DFT results

crystal & system & theory & remark & result \\
\hline
gadolinium-doped wurtzite AlN (33.3% of cation sites) & (0001) film, biaxial strain ε = +1%, one Al32Gd16N48 quasirandom cell, no domain walls & r²SCAN & the same calculation in r2SCAN+rVV10 missed its lab check & piezoelectric constant d33,f of a clamped film (along its normal) 8.50 pm/V \\
isolated neutral As–Xe atom pair & lowest-lying state found, central collision (b = 0), energy in the centre-of-mass frame & scalar-relativistic PBE0 & not checked against measurements & distance of closest approach (at 1000 eV) 0.673 Å; distance of closest approach (at 3000 eV) 0.4736 Å \\
isolated neutral Be–Cl atom pair & most stable electronic state found & scalar-relativistic r2SCAN & - & energy of the next electron configuration found above the lowest (0.4 Å apart) 0.57 eV; energy of the next electron configuration found above the lowest (0.45 Å apart) 0.65 eV; energy of the next electron configuration found above the lowest (0.5 Å apart) 0.60 eV; energy of the next electron configuration found above the lowest (0.6 Å apart) 0.08 eV \\
methylated a-SiO2 (SiOCH model) with 2.8 Si-CH3 and 1.4 OH per nm² & reaction benzaldehyde → C7H6O(CH3)* (in which the surface's Si-C bond parts, with what it took from the surface in brackets), 1.45 nm² supercell, gas pressure 10 Pa & transition-state theory on HSE06-D3(BJ)//r2SCAN+rVV10 & r2SCAN+rVV10 missed its lab check on sticking probabilities; a lower, reacted state exists; one patch of a glass that a learned potential made; the slab may have a lower form; with estimated vibrations & log10 of the rate constant of the reaction from the adsorbed state in s⁻¹ (250 °C) -17.8 \\
gaseous HNEt2 & name: diethylamine & binary-encounter-Bethe (BEB) theory on Hartree-Fock orbitals with an ωB97M-V threshold & not checked against measurements & electron-impact ionization rate coefficient (Maxwellian electrons, kT = 2 eV) 3.1e-16 m³/s; electron-impact ionization rate coefficient (Maxwellian electrons, kT = 3 eV) 2.3e-15 m³/s; electron-impact ionization rate coefficient (Maxwellian electrons, kT = 5 eV) 1.6e-14 m³/s; electron-impact ionization rate coefficient (Maxwellian electrons, kT = 10 eV) 8.6e-14 m³/s \\
reaction Ru(CH3C(O)CHC(CH2)O)(acac)(CO)2* → Ru(acac)(CO)2* + CH3C(O)CHC(CH2)O* on Ru(0001) precovered with 15.7 Si per nm² & 1.59 nm² cell, acac: acetylacetonate & harmonic transition-state theory on optB88-vdW//rev-vdW-DF2 & the same calculation in rev-vdW-DF2 missed its lab check on clean surfaces' barriers; the search may have missed a lower arrangement of the layer; the barrier may be far too high, as the top wasn't joined to the reactant; no saddle, as the path falls straight to the products; further bonds break past the saddle & log10 of the backward rate constant in s⁻¹ (300 °C, per site at unit coverages) -9.8 \\
diamond-cubic Ge & bromine substitutional (BrGe), +1 charge state, 1 × 10²⁰ defects per cm³, at 300 K within the relaxation time approximation, excluding scattering by free carriers & r2SCAN + T-matrix and Boltzmann transport & this method missed its lab check on dopants that give free carriers; rough, as its electronic state depends on the k-points; rough, as an atom is too loosely held to be harmonic & phonon frequency (below which 50% of the heat is carried) 0.93 THz; phonon mean free path (below which 50% of the heat is carried) 750 nm \\
gaseous SiH(NEt2) & name: (diethylamido)hydridosilicon & ωB97M-V//ωB97X-D3(BJ) & not checked against measurements; more diffuse functions might bind the anion more & adiabatic electron affinity 0.00 eV; anion vertical detachment energy 0.06 eV \\